Simulation summary

A surface As atom (bonded to 2 Ga, and to O of the adsorbate; 0.2 Å above the adsorbate-free surface's top heavy atom) beside intact adsorbed RuO4 on clean (110)-oriented GaAs surface (areal coverage of 0.74 per square nanometer) was studied in r2SCAN ΔSCF on r2SCAN+rVV10 geometries (remark: its lab check passed, but had no case like this; partly dissociated, with a bond stretched by over 18%; its calibration, in a metal, may not carry over; a bond of the surface opens), where its core-level As 3d5/2 binding energy (from the vacuum level of the adsorbate-free surface, calibrated to one measured line) equals 46.19 eV.
A surface As atom (bonded to Ga and 2 In, and to Si of the adsorbate; 0.5 Å below the adsorbate-free surface's top heavy atom) beside reacted Si2Cl6 (split into Cl5Si2 (on As) and Cl (on Ga)) on bare In0.5Ga0.5As(110) (coverage 0.69 per nm²) was studied in HSE06 ΔSCF on r2SCAN+rVV10 geometries (remark: its lab check passed, but had no case like this; the alloy is an ordered stand-in; its calibration, in a metal, may not carry over; other products may be lower), where its core-level As 3d5/2 binding energy (from the vacuum level of the adsorbate-free surface, calibrated to one measured line) equals 46.03 eV.